compound & space group & method & lowest q = 0 optical phonon frequency ν$_{opt}$ (minus sign if imaginary) [1/cm] \\
\hline
MgZn4O5 & I-4 & PBEsol & 130.4 \\
CoAuGeSi & Pmn21 & MACE-MPA-0 (machine-learned potential) & 37.18 \\
monoclinic AsNi$_{2}$P & C2/m & PET-OMat-S (machine-learned potential) & 80.24 \\
CoCuAl2 & Pmn21 & PET-OMat-S (machine-learned potential) & 96.46 \\
TiMoCo2Si2 & Pmc21 & PET-OMat-S (machine-learned potential) & 150.6 \\
TaW2N3 & P-6m2 & PBE & 96.01 \\
tetragonal MnNiZn$_{2}$ & P4/mmm & PET-OMat-S (machine-learned potential) & 144.9 \\
BiSb5Se2Te7 & Cm & SevenNet-l3i5+D3(BJ) (machine-learned potential) & 35.73 \\
rhombohedral AsK$_{4}$PZn & R3m & MACE-MPA-0 (machine-learned potential) & 44.60 \\
HfTiGe2 & Amm2 & PBEsol & 41.29 \\
rhombohedral MgSe$_{2}$Zn & R3m & PBEsol & 50.70 \\
Ti2ZnSi & Pmmm & PET-MAD-S 1.6 (machine-learned potential) & 162.4 \\
tetragonal C$_{4}$Hf$_{3}$Ti & P4/mmm & PBEsol & 111.6 \\
PdNiGeSi & Pmc21 & MACE-MPA-0 (machine-learned potential) & 104.4 \\
HfSn3S4Se4 & Pm & PET-OMat-S+D3(BJ) (machine-learned potential) & 37.35 \\
rhombohedral In$_{2}$PSb & R3m & SevenNet-0 (machine-learned potential) & 42.71 \\